* MgHgSe$_{2}$ [Pmn2$_{1}$], antimony-for-selenium substitution (SbSe) (next to 1 Hg and 3 Mg), 1 in 16: SCAN+rVV10 (remark: doubtful: it includes the strain energy of another functional's geometry) substitution energy 2.99 eV
* Y$_{2}$NbIr$_{4}$Si$_{3}$ [P-4m2], aluminum-for-silicon substitution (AlSi) (5-fold site), 1 in 12: PET-OMAD-S (machine-learned potential) substitution energy 0.99 eV
* Sc$_{4}$Ir$_{7}$Ge$_{6}$ [Im-3m], gallium-for-germanium substitution (GaGe), 1 in 12: r²SCAN substitution energy 0.14 eV
* Ba$_{3}$CaNi [R-3m], copper-for-nickel substitution (CuNi), 1 in 7: PET-OMat-S (machine-learned potential) substitution energy -0.04 eV